## NASICON-type RbSn2P3O12, [0001] axis strained by +1.6%, remaining dimensions unchanged
DFT (r2SCAN) results
E_strained − E_unstrained: 1.366 meV/atom
uniaxial normal stress (compression negative): 2.622 GPa

## monoclinic HfO2 (C2/m, monoclinic), ε_biax = -1.6% in the (100) plane
PET-OMAD-S (machine-learned potential) results
E_strained − E_unstrained: 6.185 meV/atom
avg. in-plane stress (+ = tension): -4.373 GPa

## KH3F4 (R-3c), +4.5% uniaxial strain along [1-100]
DFT (PBE) results
E_strained − E_unstrained: 2.059 meV/atom
uniaxial normal stress (compression negative): 1.126 GPa

## YTlBr4 (Cmmm), +2.25% uniaxial strain along [001]
DFT (PBEsol) results
E_strained − E_unstrained: 1.460 meV/atom
uniaxial normal stress (compression negative): 0.571 GPa

## Fe5Ni (R-3m), +1.6% biaxial strain in the (11-20) plane, other dimensions held
MEAM (force field) results
E_strained − E_unstrained: 6.133 meV/atom
avg. in-plane stress (+ = tension): 4.350 GPa

## orthorhombic NbO2 (Pbca, orthorhombic), ε_biax = -2% in the (001) plane
MACE-MPA-0 (machine-learned potential) results
E_strained − E_unstrained: 8.911 meV/atom
avg. in-plane stress (+ = tension): -6.178 GPa

## Sr2HfTiO6 (Fm-3m), -3.6% uniaxial strain along [001]
DFT (PBE) results
E_strained − E_unstrained: 17.88 meV/atom
uniaxial normal stress (compression negative): -12.51 GPa

## calcite-type SrCO3 (R-3c), -3% uniaxial strain along [1-100]
DFT (PBEsol) results
E_strained − E_unstrained: 2.351 meV/atom
uniaxial normal stress (compression negative): -1.655 GPa

## β-Si3N4, ε_biax = -0.8% in the (0001) plane
DFT (PBEsol) results
E_strained − E_unstrained: 2.418 meV/atom
avg. in-plane stress (+ = tension): -4.484 GPa

## rhombohedral CuNbO3 (R-3c, rhombohedral), uniaxial [11-20] strain of -1%
DFT (PBE) results
E_strained − E_unstrained: 0.432 meV/atom
uniaxial normal stress (compression negative): -1.161 GPa

## monoclinic CeHf3Si4 (Pm, monoclinic), uniaxial [100] strain of +0.5%
DFT (PBEsol) results
E_strained − E_unstrained: 0.297 meV/atom
uniaxial normal stress (compression negative): 1.085 GPa

## α-quartz SiO2, ε_biax = -3% in the (0001) plane
DFT (PBE) results
E_strained − E_unstrained: 6.503 meV/atom
avg. in-plane stress (+ = tension): -2.916 GPa